Computed values

Q: What does HSE06 give for a Si vacancy with 3 N in place of 3 C beside it near the interface of nitrided SiO2 on the polar faces of 4H-SiC (3.2 Å deep on the 4H-SiC side of interface 1, nitrided SiO$_{2}$/Si-face 4H-SiC(0001)) (remark: one site in one model; shallow levels aren't counted)?
A: The equilibrium charge state for E$_{F}$ = E$_{VBM}$ of 4H-SiC is 1 e and the stable charge state at the CBM of 4H-SiC is -1 e.